Calculations on BeAg2SnTe3S (P1, triclinic) with BEEF-vdW yield a hole mass (harmonic mean over directions) of 0.229 m_e and an energy of mixing from BeAg2SnS4 and BeAg2SnTe4 in the I-4 structure of 14.03 meV/atom. Calculations on Cs5HF4 (I4/m, tetragonal) with DFT-PBEsol (remark: doubtful) yield a hole mass (harmonic mean over directions) of 1.579 m_e. Calculations on Rb2SnZn2Te4 (C2/m) with DFT-r2SCAN (remark: doubtful) yield a hole mass (harmonic mean over directions) of 0.725 m_e. With DFT-r2SCAN, we obtain for Sr2MgS3 (P-3m1, trigonal) a hole mass (harmonic mean over directions) of 0.557 m_e.